r²SCAN with HSE06 band edges predicts that a N_{i} center in Mg3MoN4 in Pmn21 (remark: further charges may be stable) has a transition level above valence band (+3/+2) of 0.30 eV.
r²SCAN with HSE06 band edges gives a Sn_{Bi} center in ErBi2O4Cl in P4/mmm (in the growth that favours it most) a formation energy with Fermi level at valence band top (charge +1) of -0.09 eV.
r²SCAN+U predicts that K2TlNi3F12 in R-3m has a field gradient Vzz (Tl) of 27.2 ×10²¹ V/m².
r²SCAN with HSE06 band edges predicts that B vacancy in CaMgB14 in Imma (site 8h at 0 0.14 0.38) has a transition level below conduction band (-1/-2) of 0.06 eV.
r2SCAN gives Sc3Ir3Ge2B in P-62m a field gradient Vzz (Ir) of 16.2 ×10²¹ V/m² and a field gradient's asymmetry (Ir) of 0.10.
r²SCAN+rVV10 gives monoclinic CuAl(11-2) grown on monoclinic Ba3P14(011) an interface dipole of 0.67 eV.
r²SCAN+rVV10 with HSE06 band edges predicts that pyrite-type PtAs2(100)/tetragonal PbTiO3(210) has a valence offset (film less substrate) of 1.63 eV and a conduction offset (film less substrate) of -0.57 eV.
r2SCAN predicts that LaIrP in I41md has a quadrupole coupling size (Ir) of 865 MHz and a highest NQR line (Ir) of 435 MHz.
HSE06 + SOC predicts that n-type carriers in Nb2Co2GaBi in I-42d has a Seebeck coefficient at 300 K (doping 1e+18 per cm³) of -583 μV/K, a Seebeck coefficient at 300 K (doping 1e+19 per cm³) of -387 μV/K, a Seebeck coefficient at 300 K (doping 1e+20 per cm³) of -204 μV/K and a Seebeck coefficient at 300 K (doping 1e+21 per cm³) of -61 μV/K.
r²SCAN + SOC predicts that Mn2RuSe4 in C2/m has a magnetic anisotropy constant of 1.25 MJ/m³, a magnetic anisotropy energy of 0.53 meV per magnetic atom, a magnetic anisotropy field of 4.6 T, a magnetic hardness parameter of 1.82 and a bound on the energy product of 95 kJ/m³.
r2SCAN gives a V_{Hf}^{0} center in Hf6Rh7Al16 in Fm-3m (Hf-rich) (remark: ends as another defect, in which one Rh atom has left its own site and ends 1.0 Å from the empty one) a defect formation energy of 2.97 eV.
r²SCAN + SOC gives Ni5Zn in Pmmn a magnetic anisotropy constant of 0.11 MJ/m³ and a magnetic anisotropy energy of 0.0090 meV per magnetic atom.